DFT results

PBEsol predicts that an As_Al center in sodalite-type Ca4Al6O13 (doped with 8.33% arsenic) has a calculated maximum gap around the Fermi energy of 3.141 eV and a calculated E_gap (HOMO-LUMO) of 3.141 eV.
B3LYP predicts that trigonal ScGa2Al3N6 (P3m1) has a calculated maximum gap around the Fermi energy of 4.373 eV and a calculated E_gap (HOMO-LUMO) of 4.373 eV.
HSE06 gives Te substituting for I (next to 3 Cs, 1 In and 2 Rb) in Cs2RbInI4 (P2/m) (1 in 16) a calculated maximum gap around the Fermi energy of 1.807 eV, a calculated E_gap (HOMO-LUMO) of 1.225 eV, a net spin magnetic moment per cell of 1 μ_B and a maximum site-projected spin moment of 0.253 μ_B.
r²SCAN gives trigonal MnNiSe2O8 (P-3m1) (remark: not the ground state) a calculated maximum gap around the Fermi energy of 2.192 eV and a calculated E_gap (HOMO-LUMO) of 2.192 eV.
HSE06 gives a Br_Te center in B3 BeTe (substituted fraction x = 1/27) a calculated maximum gap around the Fermi energy of 2.531 eV and a calculated E_gap (HOMO-LUMO) of 0.000 eV. In experiments on undoped BeTe (F-43m), the band gap is 2.8 eV.
HSE06 gives a Bi_Se center in tetragonal Mg2CdHgSe4 (I-42m) (substituted fraction x = 1/16) a calculated maximum gap around the Fermi energy of 0.333 eV and a calculated E_gap (HOMO-LUMO) of 0.000 eV.
r²SCAN gives Al substituting for Pb in Pb3Zn3V2TeO14 (P321) (1 in 6) a calculated maximum gap around the Fermi energy of 2.646 eV and a calculated E_gap (HOMO-LUMO) of 0.312 eV. In the lab, undoped Pb3Zn3V2TeO14 (trigonal, P321) shows a band gap of 3.68 eV.
HSE06 gives tetragonal Sr2MnTe2F2 (P-4m2) a calculated maximum gap around the Fermi energy of 2.620 eV, a calculated E_gap (HOMO-LUMO) of 2.620 eV and a maximum site-projected spin moment of 4.566 μ_B.
PBEsol+D3(BJ) gives monoclinic La3AgO6 (P2/m) a calculated maximum gap around the Fermi energy of 1.967 eV and a calculated E_gap (HOMO-LUMO) of 1.028 eV.
AM05 predicts that a V_O^{0} center (site 3 of 3) in orthorhombic BaSrAl4O8 (Imm2) (28-site supercell) has a calculated maximum gap around the Fermi energy of 3.165 eV and a calculated E_gap (HOMO-LUMO) of 3.165 eV.
DD-r²SCANH predicts that a Se_Sc center in wolframite-type ScTaO4 (substituted fraction x = 1/4) (remark: doubtful) has a calculated maximum gap around the Fermi energy of 2.817 eV.
HSE06 gives As substituting for N in GaAlNSb (Cc) (1 in 8) a calculated maximum gap around the Fermi energy of 0.945 eV and a calculated E_gap (HOMO-LUMO) of 0.945 eV.